Crystal	Symmetry	Case	Functional	Result	lab value
trigonal ordered Hf0.5Zr0.5N	P3m1	-	WC	N(E) within ~0.4 eV of EF 0.262 states/eV per atom	-
monoclinic HfVO4	Pc	at 4 GPa	DFT (PBE)	N(E) within ~0.4 eV of EF 0.334 states/eV per atom; spin polarisation near the Fermi level 99.42 %; largest local spin magnetic moment μ_spin 0.971 Bohr magnetons	-
hexagonal Nb2GaCo3	P6_3/mmc	-	DFT (PBEsol)	N(E) within ~0.4 eV of EF 1.293 states/eV per atom	-
tetragonal iron (Fe)	I4/mmm	-2% biaxial strain in the (100) plane	DFT (PBEsol)	N(E) within ~0.4 eV of EF 1.301 states/eV per atom; largest local spin magnetic moment μ_spin 1.312 Bohr magnetons	unstrained Fe (γ, Fm-3m): ordered moment 0.7 μB (for Fe, neutron diffraction)
AlSb	Pmmn	-	DFT (LDA)	N(E) within ~0.4 eV of EF 0.465 states/eV per atom	-
orthorhombic Ti2NbVSe8	Pmmm	-	DFT (PBEsol)	N(E) within ~0.4 eV of EF 0.556 states/eV per atom; spin polarisation near the Fermi level 29.90 %; largest local spin magnetic moment μ_spin 1.077 Bohr magnetons	-
orthorhombic TiNb3O8	Immm	at 8 GPa	revPBE	N(E) within ~0.4 eV of EF 0.516 states/eV per atom	-
trigonal Pd2CuSn	P3m1	at 8 GPa	DFT (PBE)	N(E) within ~0.4 eV of EF 0.470 states/eV per atom	-